{"formula": "freestanding (0001)-oriented film of wurtzite GaN (P63mc, 6 cation layers thick)", "case": "2×2 supercell, 4 OH⁻ adsorbed on the positive surface and as many H⁺ on the negative surface per 35 Å² cell", "xc": "r²SCAN+rVV10", "remark": "not checked against measurements; unsure, as the film's gap is nearly or fully closed in r2SCAN+rVV10; rough", "E(triplet) − E(singlet) [eV]": 1.2}